Relaxed structures from a DFT study of F on O's site next to a vacancy of O in GeO2 (P42/mnm)

They can include metastable forms, forms that only their symmetry keeps from distorting, and reference structures, such as a clean host or a free molecule. Many lattices were held, and may come from another functional. Learned potentials proposed many of the starting structures, and made any amorphous part.

A supercell with the defect (1 F, 48 Ge and 94 O atoms, net moment 1 μB), relaxed in HSE06:
143
Lattice="0 8.8233 8.6103 8.8233 0 -8.6103 0 8.8233 -8.6103" pbc="T T T"
O 7.457 7.473 -14.348
Ge 8.815 8.831 -14.342
O 7.968 5.272 -12.918
Ge 6.618 6.618 -12.917
O 7.969 9.677 -12.909
Ge 8.82 4.417 -11.481
O 7.463 7.473 -11.478
Ge 4.419 8.843 -11.478
O 5.772 10.171 -11.483
O 7.476 11.874 -11.483
Ge 8.804 13.227 -11.478
O 7.962 5.271 -10.046
Ge 6.617 6.617 -10.046
O 5.25 7.956 -10.046
O 3.579 9.696 -10.046
O 7.97 9.677 -10.046
Ge 6.616 11.03 -10.046
O 5.274 12.372 -10.046
O 7.951 14.068 -10.046
O 7.449 3.083 -8.613
Ge 4.43 4.393 -8.572
Ge 8.82 4.417 -8.61
O 5.759 5.757 -8.609
O 3.008 7.499 -8.643
O 7.463 7.473 -8.613
Ge 4.419 8.843 -8.613
O 5.772 10.171 -8.608
O 7.476 11.874 -8.608
Ge 8.804 13.227 -8.613
O 8.009 0.814 -7.209
Ge 6.668 2.156 -7.186
O 5.274 3.55 -7.161
O 3.552 5.271 -7.185
O 7.968 5.272 -7.173
Ge 2.212 6.612 -7.155
Ge 6.619 6.618 -7.174
O 5.248 7.957 -7.187
O 3.562 9.677 -7.173
O 7.969 9.677 -7.183
Ge 2.21 11.046 -7.178
Ge 6.618 11.028 -7.168
O 5.275 12.371 -7.17
O 7.969 14.084 -7.173
Ge 6.601 15.437 -7.178
O 0.895 7.928 -7.075
O 5.782 1.334 -5.747
O 7.489 3.042 -5.747
O 3.061 3.067 -5.742
Ge 4.418 4.405 -5.731
O 1.367 5.742 -5.732
O 5.757 5.762 -5.742
O 3.081 7.457 -5.732
O 7.457 7.473 -5.743
Ge 4.412 8.821 -5.739
Ge 8.815 8.831 -5.75
O 1.351 10.19 -5.738
O 5.781 10.158 -5.734
O 3.061 11.89 -5.739
O 7.489 11.865 -5.734
Ge 4.418 13.229 -5.75
O 5.757 14.585 -5.739
O 3.563 0.854 -4.308
Ge 2.21 2.223 -4.303
Ge 6.619 2.205 -4.313
O 5.276 3.548 -4.311
O 0.85 3.564 -4.303
O 3.56 5.263 -4.31
O 7.969 5.261 -4.308
Ge 2.208 6.616 -4.3
Ge 6.601 6.613 -4.303
O 0.853 7.97 -4.295
O 5.259 7.974 -4.303
O 8.009 9.638 -4.272
O 3.551 9.678 -4.308
Ge 2.205 11.028 -4.307
Ge 6.667 10.98 -4.296
O 0.866 12.399 -4.294
O 5.273 12.374 -4.32
O 3.551 14.095 -4.296
O 5.248 16.78 -4.294
O 3.085 3.086 -2.873
Ge 4.413 4.41 -2.869
O 5.738 5.739 -2.873
O 1.35 5.766 -2.869
O 7.422 7.427 -2.867
O 3.057 7.473 -2.87
Ge 0.003 8.82 -2.867
Ge 4.406 8.826 -2.871
O 1.351 10.184 -2.868
O 5.74 10.198 -2.869
O 3.066 11.888 -2.872
O 7.449 11.907 -2.869
Ge 4.43 13.217 -2.909
O 5.759 14.58 -2.872
O 1.324 14.639 -2.838
O 3.007 16.323 -2.838
Ge 2.225 2.239 -1.435
O 0.852 3.574 -1.435
O 3.555 5.269 -1.435
Ge 2.211 6.612 -1.435
Ge 6.584 6.598 -1.435
O 0.855 7.969 -1.435
O 5.249 7.971 -1.435
O 3.553 9.685 -1.435
F 7.806 9.84 -1.436
Ge 2.206 11.03 -1.435
Ge 6.518 11.128 -1.436
O 0.867 12.397 -1.435
O 5.239 12.407 -1.435
O 3.595 14.051 -1.435
Ge 2.334 15.312 -1.435
O 1.396 1.401 -0.004
O 3.084 3.086 0.002
Ge 4.413 4.41 -0.002
O 5.738 5.739 0.002
O 1.35 5.766 -0.001
O 7.422 7.427 -0.004
O 3.057 7.473 -0.001
Ge 0.003 8.82 -0.004
Ge 4.406 8.826 0
O 1.351 10.184 -0.003
O 5.741 10.197 -0.002
O 3.066 11.888 0.001
O 1.325 14.639 -0.032
Ge 0.159 17.488 -0.016
O 0.85 3.564 1.432
O 3.56 5.263 1.439
Ge 2.207 6.616 1.43
O 0.853 7.97 1.424
O 5.259 7.974 1.432
O 3.551 9.678 1.437
Ge 2.205 11.028 1.436
O 0.866 12.398 1.423
Ge 0.002 4.411 2.869
O 1.366 5.743 2.861
O 3.081 7.457 2.861
Ge 4.412 8.821 2.869
O 1.351 10.19 2.867
Ge 0.002 13.235 2.871
O 0.895 7.928 4.205
Ge 2.211 6.612 4.284
O 1.396 10.225 5.744
Ge 0.157 8.666 5.755
